ScInN2 in Pmmn (at 2 GPa) was studied in r2SCAN, where its longest distance from N to its first shell of neighbours equals 2.329 Å and its change in volume equals -0.982 %.

orthorhombic HfMoZrCN$_{2}$ in Cmcm (pressurized to 8 GPa) was studied in r2SCAN, where its longest distance from N to its first shell of neighbours equals 2.309 Å and its change in volume equals -2.731 %.

monoclinic TaNO in C2/m (+1.2% (100) biaxial strain) was studied in r2SCAN, where its longest distance from N to its first shell of neighbours equals 2.241 Å and its strain normal to the (100) plane equals -1.233 %.

orthorhombic Al$_{2}$NP in Pmc2$_{1}$ was studied in r2SCAN, where its longest distance from N to its first shell of neighbours equals 1.980 Å.

orthorhombic Ge$_{2}$N$_{2}$O in Cmc2$_{1}$ (-1% [010] uniaxial strain) was studied in r2SCAN, where its longest distance from N to its first shell of neighbours equals 1.830 Å and its mean transverse strain equals 0.120 %.

orthorhombic In$_{5}$NP$_{3}$As in Imm2 (-1% [100] uniaxial strain) was studied in r2SCAN, where its longest distance from N to its first shell of neighbours equals 2.283 Å and its mean transverse strain equals 0.304 %.

Within r2SCAN, orthorhombic ScIn$_{2}$AlN$_{4}$ in Cmmm (-2% [001] uniaxial strain) is found to have a longest distance from N to its first shell of neighbours of 2.392 Å and a mean transverse strain of 0.459 %.

Within r2SCAN, Al3NPAs in Imm2 (-0.5% uniaxial strain along [010]) is found to have a longest distance from N to its first shell of neighbours of 2.026 Å and a mean transverse strain of 0.151 %.

Within r2SCAN, monoclinic CdN$_{6}$ in C2 (-1.2% [100] uniaxial strain) is found to have a longest distance from N to its first shell of neighbours of 1.201 Å and a mean transverse strain of 0.222 %.

CuC4N2H4Cl2 in C2/m (at 6 GPa) was studied in r2SCAN+D3(BJ), where its longest distance from N to its first shell of neighbours equals 1.331 Å and its change in volume equals -14.17 %.

Within r2SCAN+rVV10, monoclinic AlB$_{3}$N$_{4}$ in Pm (-0.5% [001] uniaxial strain) is found to have a longest distance from N to its first shell of neighbours of 1.628 Å and a mean transverse strain of 0.050 %.

orthorhombic InAl$_{3}$N$_{4}$ in Amm2 (-1.5% (001) biaxial strain) was studied in r2SCAN, where its longest distance from N to its first shell of neighbours equals 2.101 Å and its strain normal to the (001) plane equals 1.641 %.

monoclinic CaN$_{2}$Cl$_{2}$ in C2/m (+1.6% (001) biaxial strain) was studied in HSE06+D3, where its longest distance from N to its first shell of neighbours equals 1.102 Å and its strain normal to the (001) plane equals -1.191 %.

orthorhombic In$_{2}$Ga$_{2}$N$_{3}$As in Pmm2 (+3.6% (010) biaxial strain) was studied in r2SCAN, where its longest distance from N to its first shell of neighbours equals 2.209 Å and its strain normal to the (010) plane equals -2.506 %.

Within r2SCAN, orthorhombic MgZr$_{3}$N in Pmmm (-1.2% [100] uniaxial strain) is found to have a longest distance from N to its first shell of neighbours of 2.241 Å and a mean transverse strain of 0.217 %.

AlBN2 in Pm (-0.75% biaxial strain in the (100) plane) was studied in r2SCAN+rVV10, where its longest distance from N to its first shell of neighbours equals 1.599 Å and its strain normal to the (100) plane equals 0.309 %.

Within r2SCAN, Mg2ZnC3N6 in C2/m (at 8 GPa) is found to have a longest distance from N to its first shell of neighbours of 1.218 Å and a change in volume of -7.639 %.

monoclinic Sc$_{2}$InAl$_{2}$N$_{5}$ in C2/m (+2% (001) biaxial strain) was studied in r2SCAN, where its longest distance from N to its first shell of neighbours equals 2.354 Å and its strain normal to the (001) plane equals -1.228 %.